DFT results

r2SCAN+D3(BJ) gives As substituting for Sb (site 4 of 4) in Sb4Te3 (space group C2/m) (1 in 24) a substitution energy of 0.43 eV.
HSE predicts that a Sb_S center (site 1 of 3) in trigonal Cd2Zn4S3Se3 (space group P3m1, No. 156) (1 of 12 replaced) (remark: doubtful: it includes the strain energy of another functional's geometry) has a substitution energy of 2.78 eV.
PET-OMat-S (machine-learned potential) gives Y substituting for Nb in palmierite-type Ba3Nb2O8 (space group R-3m) (1 in 4) a substitution energy of 4.56 eV.
SevenNet-l3i5 (machine-learned potential) predicts that a Cl_Te center in orthorhombic Sc7Te (space group Cmcm, No. 63) (1 of 4 replaced) (remark: doubtful: it relaxed to a cell whose proportions differ from the given one's by over 8%) has a substitution energy of 0.25 eV.